Calculated properties

When an N dangling bond (backed by two Si) with added H near the interface of SiO2 on Si3N4 (6.6 Å into the amorphous Si3N4 from interface 2) is calculated with TASK (remark: one site in one model; one charge is only metastable; the glass itself may hold the carrier; a lower structure may be missing; the same calculation in HSE06 missed its lab check), the +1/0 trap level above the valence band edge of amorphous Si3N4 is -0.38 eV.
We ran harmonic transition-state theory on RPBE//rev-vdW-DF2 on the reaction COH* → CO* + H* on Si-terminated NiSi2(111) and found that its log10(k_1/s⁻¹), forward step, T = 200 °C is 8.5, its log10(k_1/s⁻¹), forward step, T = 300 °C is 9.3, its log10(k_1/s⁻¹), forward step, T = 400 °C is 9.8 and its log10 of the backward rate constant in site⁻¹ s⁻¹ at 300 °C and unit coverages is 0.1.